Computed values

[r2SCAN meta-GGA] Sr2Rh4PdSn3 [P-4m2, No. 115]: energy width ΔE of the hyperbolic window = 0.00 eV, average interband ε₂ between 800 and 2500 nm = 40
[r2SCAN+rVV10 shifted to the HSE06 gap] Sc(NH3)2Cl3 [P-1]: long-wavelength index of refraction = 1.71, ε_∞ = 2.91, n at 589 nm = 1.73, long-wavelength refractive-index anisotropy = 0.021, Δn(589 nm) = 0.023, Abbe number V_d = 37
[r2SCAN meta-GGA] Co3IrSi2 [Pmc2_1, No. 26]: minimum cobalt–silicon bond distance d_min = 2.24 angstrom, minimum iridium–silicon bond distance d_min = 2.41 angstrom
[r2SCAN+rVV10] CsRb2CdCl5 [I4/mcm, No. 140]: mean atoms-in-molecules (AIM) basin volume for Cs = 38.0 Å3, mean atoms-in-molecules (AIM) basin volume for Rb = 26.9 Å3, mean atoms-in-molecules (AIM) basin volume for Cd = 19.5 Å3, mean atoms-in-molecules (AIM) basin volume for Cl = 34.6 Å3
[HSE06 hybrid DFT] Sr3Pr2UP6 [C2/m, No. 12] (remark: 4f levels left out): calculated energy band gap = 1.19 eV
[r2SCAN meta-GGA] CuAuSn6 [C2/m, No. 12]: electric field gradient V_zz at Cu = 0.63 ×10²¹ V/m², asymmetry parameter of the electric field gradient at Cu = 0.13, absolute value of the nuclear quadrupole coupling constant of copper = 3.35 MHz, highest Cu NQR frequency = 1.68 MHz
[r2SCAN meta-GGA] HfTi2AlN [P4/mmm]: DOS at E_F = 0.53 per eV per atom
[r2SCAN meta-GGA] Sn2B2O5 [P1, No. 1]: elastic tensor component C11 = 95.4 GPa, elastic tensor component C12 = 34.0 GPa, elastic tensor component C13 = 25.5 GPa, elastic tensor component C22 = 104 GPa, elastic tensor component C23 = 27.5 GPa, elastic tensor component C33 = 117 GPa
[r2SCAN+rVV10 shifted to the HSE06 gap] germanium monosulfide (GeS) [P6_3mc, No. 186]: calculated absorption onset energy minus bandgap = 1.55 eV, photon energy at which the direct absorption coefficient reaches 10 μm⁻¹ = 3.13 eV, direct-transition absorption coefficient α(589 nm) = 0.00 per μm, maximum theoretical PV efficiency for a 0.5-micrometer-thick absorber (direct absorption only) = 4.5 %
[r2SCAN meta-GGA] CoPt2Cu [R-3m, No. 166]: E_f = -0.11 eV atom⁻¹
[r2SCAN meta-GGA] ScNiB4 [Pbam, No. 55]: Drude plasma frequency = 3.32 eV, RMS Fermi velocity = 3.58 ×10⁵ m/s, ρ_0 × λ = 17.1 ×10⁻¹⁶ Ω m², ħω_p,min = 2.35 eV, maximum Drude plasma frequency = 4.22 eV, electrical resistivity times electron mean free path (ρ·λ) for transport along the best axis = 11.0 ×10⁻¹⁶ Ω m²
[r2SCAN meta-GGA] ZrMnGa5 [P4/mmm, No. 123]: Drude plasma frequency = 3.26 eV, RMS Fermi velocity = 5.00 ×10⁵ m/s, ρ_0 × λ = 25.5 ×10⁻¹⁶ Ω m², ħω_p,min = 2.87 eV, maximum Drude plasma frequency = 3.91 eV, electrical resistivity times electron mean free path (ρ·λ) for transport along the best axis = 18.1 ×10⁻¹⁶ Ω m²
[r2SCAN meta-GGA] MnRhVSe4 [P1, No. 1]: average net Bader charge per Mn atom = 1.16 e, average net Bader charge per Rh atom = 0.33 e, average net Bader charge per V atom = 1.36 e, average net Bader charge per Se atom = -0.71 e
[r2SCAN meta-GGA] Ca2Ir2Si2C [C2/m, No. 12]: E_f = -0.71 eV atom⁻¹
[r2SCAN+rVV10] C3H7Br2NO2Pb [P21/c]: electron DOS mass m_de = 0.80 m₀, effective conduction band density of states (300 K) = 1.8e+19 cm⁻³, CB1–CB2 separation = 0.00 eV, hole effective mass = 0.56 m₀, hole density-of-states effective mass = 1.2 m₀, valence band effective density of states N_v at 300 K = 3.2e+19 cm⁻³
[r2SCAN+rVV10 shifted to the HSE06 gap] BaCuInSe3 [Cmcm, No. 63]: long-wavelength index of refraction = 2.95, ε_∞ = 8.72, n at 589 nm = 3.26, long-wavelength refractive-index anisotropy = 0.022, Δn(589 nm) = 0.634, photon energy at which the direct absorption coefficient reaches 1 μm⁻¹ = 0.96 eV